First-principles data

TM run on ordered Rb0.8K0.2H (space group R-3m) finished: volume = 25 Å³/atom
r2SCAN run on LiHfPtTl (space group F-43m) finished: hole mass (harmonic mean over directions) = 0.459 m_e
SCAN+rVV10 run on ordered In0.25Ga0.25Al0.5N (space group R3m), -3.6% (0001) biaxial strain finished: energy relative to the unstrained cell = 42.26 meV/atom, mean in-plane stress, positive in tension = -16.75 GPa
r2SCAN run on NbPt2Ge3 (space group Pm) finished: density of states within about 0.2 eV of the Fermi level = 0.389 states/eV per atom, Drude plasma energy (mean over directions) = 3.398 eV, resistivity times mean free path, ρλ (mean over directions) = 20.53 10⁻¹⁶ Ω m²
PBEsol+U run on NdNi4Ag (space group F-43m) finished: calculated band gap = 0.0 eV
r2SCAN run on Cs2BaMnBr6 (space group P-3m1) finished: lowest optical phonon at the zone centre (negative if imaginary) = 13.27 cm⁻¹
PBEsol run on Au2HgSnSSe3 (space group Cm), constrained to the Ag2HgSnSSe3 lattice (remark: without LO-TO splitting) finished: highest zone-center phonon = 288 cm-1
r2SCAN run on K (space group Im-3m), -2% biaxial strain in the (001) plane finished: density of states within about 0.2 eV of the Fermi level = 0.706 states/eV per atom, mean Fermi velocity = 8.879 10⁵ m/s, Drude plasma energy (mean over directions) = 4.253 eV, Drude plasma energy (in the basal plane) = 4.253 eV, Drude plasma energy (along c) = 4.255 eV, resistivity times mean free path, ρλ (mean over directions) = 22.81 10⁻¹⁶ Ω m² [measured: unstrained K (Im-3m): plasma energy 3.84 eV (300 K, extrapolated from infrared, Drude fit from infrared), plasma energy 3.94 eV (from optical plasma edge, core polarisation neglected); unstrained K (bcc, Im-3m): plasma energy 3.72 eV (optical)]